Simulation summary

compound & system & method & remark & net Bader charge on the reacting Li atom at the saddle point [e] & net Bader charge on the reacting F atom at the saddle point [e] & net Bader charge on the reacting Si atom at the saddle point [e] & net Bader charge on the reacting Cl atom at the saddle point [e] \\
\hline
(100) LiF surface & ligand transfer F* + SiCl4 → Cl* + SiFCl3, which hands Cl to a top Li atom (originally bonded to 5 F), 1.18 nm² cell & r2SCAN+rVV10 & the saddle covers only a later part of the step & 0.91 & -0.90 & 3.08 & -0.79 \\